Computed values

## Li4SrBi2 in R-3m, No. 166
GGA-PBEsol results
remark: doubtful
⟨ε∞⟩: 11.48
κl,avg (300 K): 2.123 W/mK
κL perpendicular to c at 300 K: 2.412 W/mK
κL along the c axis at 300 K: 1.547 W/mK
isotropic average of the lattice thermal conductivity tensor at 300 K in the absence of isotopic disorder: 2.129 W/mK
zero-frequency electronic refractive index (directional average): 3.388

## Rb2ScInBr6 in R-3
r²SCAN results
⟨ε∞⟩: 3.547
zero-frequency electronic refractive index (directional average): 1.883

## GaAsO4 in C2221, No. 20
GGA-PBEsol results
⟨ε∞⟩: 2.940
zero-frequency electronic refractive index (directional average): 1.715

## Li3NbO4 in I4/mmm, No. 139, +1.5% biaxial strain in the (110) plane, other dimensions held
GGA-PBEsol results
remark: doubtful
⟨ε∞⟩: 4.896
zero-frequency electronic refractive index (directional average): 2.213

## RbAuSe2 in P4/mbm, No. 127
GGA-PBEsol results
⟨ε∞⟩: 7.664
zero-frequency electronic refractive index (directional average): 2.768

## NaMg4PAs2 in P4/mmm, No. 123
GGA-PBEsol results
remark: doubtful
⟨ε∞⟩: 8.856
zero-frequency electronic refractive index (directional average): 2.976

## ScZnRhO4 in Imma, No. 74, +1.5% biaxial strain in the (100) plane
GGA-PBEsol results
remark: doubtful
⟨ε∞⟩: 6.226
zero-frequency electronic refractive index (directional average): 2.495

## WN2 in P-6m2, No. 187, +2.4% biaxial strain in the (10-10) plane, other dimensions held
GGA-PBEsol results
remark: doubtful
⟨ε∞⟩: 14.50
zero-frequency electronic refractive index (directional average): 3.808

## KGaSbH in R3m, No. 160
r2SCAN+D4 results
⟨ε∞⟩: 7.649
zero-frequency electronic refractive index (directional average): 2.766

## ordered In0.4Al0.6N in R3m, No. 160, at 5 GPa
GGA-PBEsol results
remark: doubtful
⟨ε∞⟩: 5.913
zero-frequency electronic refractive index (directional average): 2.432

## ZrTiN2O in Fmm2, No. 42
r²SCAN results
⟨ε∞⟩: 6.461
zero-frequency electronic refractive index (directional average): 2.542

## AlGaSe3 in Cc, No. 9
r²SCAN results
⟨ε∞⟩: 5.064
zero-frequency electronic refractive index (directional average): 2.250

## K2NaTa3O9 in P-3m1, No. 164
r2SCAN+D3(BJ)-ATM results
⟨ε∞⟩: 4.819
zero-frequency electronic refractive index (directional average): 2.195
extraordinary minus ordinary refractive index: -0.003

## Rb2AsI5 in I4mm
PBEsol+D3(BJ) results
⟨ε∞⟩: 4.288
zero-frequency electronic refractive index (directional average): 2.071
extraordinary minus ordinary refractive index: -0.277

## CsKAgAs in Ama2
HLE16 results
⟨ε∞⟩: 5.109
zero-frequency electronic refractive index (directional average): 2.260

## CaSnAs2 in I-42d
r2SCAN+D3(BJ)-ATM results
remark: doubtful
⟨ε∞⟩: 9.450
zero-frequency electronic refractive index (directional average): 3.074

## Rh2As2SeS in P21, No. 4
GGA-PBEsol results
⟨ε∞⟩: 20.00
zero-frequency electronic refractive index (directional average): 4.472

## HfO2 in Pbcn, No. 60
HLE16 results
⟨ε∞⟩: 4.416
zero-frequency electronic refractive index (directional average): 2.102
experimental value: HfO2 (phase not stated): electronic permittivity = 4 (from refractive index squared), refractive index = 2.08 (at 480 nm)

## TlNbO4 in Pnc2
AK13 results
⟨ε∞⟩: 5.711
zero-frequency electronic refractive index (directional average): 2.390

## Mg2SnO4 in P-3m1, No. 164
r2SCAN+D3(BJ)-ATM results
⟨ε∞⟩: 3.405
zero-frequency electronic refractive index (directional average): 1.845
extraordinary minus ordinary refractive index: 0.092

## MgAu2GeS2Se2 in C2
GGA-PBEsol results
remark: doubtful
⟨ε∞⟩: 7.882
zero-frequency electronic refractive index (directional average): 2.808

## Sr2GeO4 in Ama2, No. 40, -1% biaxial strain in the (010) plane
r2SCAN+D3(BJ) results
⟨ε∞⟩: 3.174
zero-frequency electronic refractive index (directional average): 1.782

## Cs2Na3LiF6 in C2
GGA-PBEsol results
⟨ε∞⟩: 2.218
zero-frequency electronic refractive index (directional average): 1.489

## A-type Y2O3
GGA-PBEsol results
⟨ε∞⟩: 4.501
zero-frequency electronic refractive index (directional average): 2.122
extraordinary minus ordinary refractive index: -0.043
experimental value: Y2O3 (Ia-3): electronic permittivity = 3.7 (from n squared), refractive index = 1.86 (at 4000 nm)